With DFT-r2SCAN, we obtain for tetragonal Hf4AlP in P4/mcc a reflectance (λ = 450 nm) of 50 %, a reflectance (λ = 550 nm) of 52 %, a reflectance (λ = 633 nm) of 52 % and a reflectance (λ = 650 nm) of 53 %. Calculations on LiBa3Os2O9 in P63/mmc with DFT-r2SCAN yield a reflectance (λ = 450 nm) of 19 %, a reflectance (λ = 550 nm) of 31 %, a reflectance (λ = 633 nm) of 25 % and a reflectance (λ = 650 nm) of 23 %. With DFT-r2SCAN, we obtain for orthorhombic Lu5Re2C7 in Cmmm a reflectance (λ = 450 nm) of 45 %, a reflectance (λ = 550 nm) of 40 %, a reflectance (λ = 633 nm) of 42 % and a reflectance (λ = 650 nm) of 42 %. Calculations on monoclinic Th4GeTe4 in C2/m with r²SCAN+rVV10 yield a reflectance (λ = 450 nm) of 31 %, a reflectance (λ = 550 nm) of 26 %, a reflectance (λ = 633 nm) of 23 % and a reflectance (λ = 650 nm) of 21 %. With DFT-r2SCAN, we obtain for tetragonal SrIrAs in I41md a reflectance (λ = 450 nm) of 49 %, a reflectance (λ = 550 nm) of 49 %, a reflectance (λ = 633 nm) of 45 % and a reflectance (λ = 650 nm) of 45 %. Calculations on Mg3Zn4Ga4 in Immm with DFT-r2SCAN yield a reflectance (λ = 450 nm) of 74 %, a reflectance (λ = 550 nm) of 76 %, a reflectance (λ = 633 nm) of 73 % and a reflectance (λ = 650 nm) of 72 %. With DFT-r2SCAN, we obtain for tetragonal Sc3Au2Zn in P4/mmm a reflectance (λ = 450 nm) of 35 %, a reflectance (λ = 550 nm) of 38 %, a reflectance (λ = 633 nm) of 47 % and a reflectance (λ = 650 nm) of 48 %. Calculations on Ca3ZrNb2N6 in C2/m with DFT-r2SCAN yield a reflectance (λ = 450 nm) of 31 %, a reflectance (λ = 550 nm) of 24 %, a reflectance (λ = 633 nm) of 15 % and a reflectance (λ = 650 nm) of 13 %. With DFT-r2SCAN, we obtain for YRhGe in Cmcm a reflectance (λ = 450 nm) of 51 %, a reflectance (λ = 550 nm) of 57 %, a reflectance (λ = 633 nm) of 56 % and a reflectance (λ = 650 nm) of 55 %. With r²SCAN+rVV10, we obtain for Ba2InGa2Sb4 in C2/m a reflectance (λ = 450 nm) of 48 %, a reflectance (λ = 550 nm) of 47 %, a reflectance (λ = 633 nm) of 45 % and a reflectance (λ = 650 nm) of 44 %. With DFT-r2SCAN, we obtain for hexagonal La2Pd2SbAs in P-6m2 a reflectance (λ = 450 nm) of 39 %, a reflectance (λ = 550 nm) of 45 %, a reflectance (λ = 633 nm) of 49 % and a reflectance (λ = 650 nm) of 50 %. Calculations on rhombohedral Mg6NbGa12 in R-3 with DFT-r2SCAN yield a reflectance (λ = 450 nm) of 75 %, a reflectance (λ = 550 nm) of 76 %, a reflectance (λ = 633 nm) of 78 % and a reflectance (λ = 650 nm) of 78 %. Calculations on hexagonal Zr3PdPt2Al3 in P-62m with DFT-r2SCAN yield a reflectance (λ = 450 nm) of 52 %, a reflectance (λ = 550 nm) of 57 %, a reflectance (λ = 633 nm) of 59 % and a reflectance (λ = 650 nm) of 58 %. Calculations on hexagonal Ti5BSb3 in P63/mcm with DFT-r2SCAN yield a reflectance (λ = 450 nm) of 46 %, a reflectance (λ = 550 nm) of 48 %, a reflectance (λ = 633 nm) of 51 % and a reflectance (λ = 650 nm) of 51 %. With DFT-r2SCAN, we obtain for tetragonal YFeGe in I4/mmm a reflectance (λ = 450 nm) of 39 %, a reflectance (λ = 550 nm) of 42 %, a reflectance (λ = 633 nm) of 44 % and a reflectance (λ = 650 nm) of 45 %. With DFT-r2SCAN, we obtain for TiMnCo2 in P4/mmm a reflectance (λ = 450 nm) of 58 %, a reflectance (λ = 550 nm) of 57 %, a reflectance (λ = 633 nm) of 54 % and a reflectance (λ = 650 nm) of 53 %.